formula & symmetry & theory & result \\
\hline
La2SF4 & R-3m, no. 166 & r²SCAN & nearest neighbours (La–F) 2.41 Å; nearest neighbours (La–S) 3.12 Å \\
OsOCl2 & Immm, no. 71 & r2SCAN+rVV10 & nearest neighbours (Os–O) 1.85 Å; nearest neighbours (Os–Cl) 2.39 Å \\
Bi8Se9 & R-3m & r2SCAN+rVV10 & nearest neighbours (Bi–Se) 2.86 Å; nearest neighbours (Bi–Bi) 3.00 Å \\
Ba2Nd2Cu2Ti2O11 & P4/mmm, no. 123 & r²SCAN & nearest neighbours (Ti–O) 1.84 Å; nearest neighbours (Cu–O) 1.96 Å; nearest neighbours (Nd–O) 2.48 Å; nearest neighbours (Ba–O) 2.79 Å \\
ordered Sr0.5Ca0.5N & C2/m, no. 12 & r²SCAN & nearest neighbours (N–N) 1.24 Å; nearest neighbours (Ca–N) 2.41 Å; nearest neighbours (Sr–N) 2.61 Å \\
NaVSi2O6 pyroxene & - & r2SCAN+U & nearest neighbours (Si–O) 1.60 Å; nearest neighbours (V–O) 1.95 Å; nearest neighbours (Na–O) 2.36 Å \\
CaNiPd3O8 & R-3m, no. 166 & r2SCAN+U & nearest neighbours (Pd–O) 2.01 Å; nearest neighbours (Ni–O) 2.09 Å; nearest neighbours (Ca–O) 2.39 Å \\
cubic perovskite cesium cadmium chloride & - & r2SCAN+rVV10 & nearest neighbours (Cd–Cl) 2.61 Å; nearest neighbours (Cs–Cl) 3.69 Å \\
Ag2Ru2O7 & C2/m & r²SCAN & nearest neighbours (Ru–O) 1.76 Å; nearest neighbours (Ag–O) 2.30 Å \\
Ba2MgBiAs & Cmc21 & r2SCAN+rVV10 & nearest neighbours (Mg–As) 2.73 Å; nearest neighbours (Mg–Bi) 3.07 Å; nearest neighbours (Ba–As) 3.21 Å \\
Cu2ZnGeTe2S2 & C2, no. 5 & r²SCAN & nearest neighbours (Cu–S) 2.28 Å; nearest neighbours (Ge–S) 2.31 Å; nearest neighbours (Zn–S) 2.37 Å; nearest neighbours (Cu–Te) 2.57 Å \\
Ba2AgTeO6 & I4/m, no. 87 & r²SCAN & nearest neighbours (Te–O) 1.92 Å; nearest neighbours (Ag–O) 2.17 Å; nearest neighbours (Ba–O) 2.80 Å \\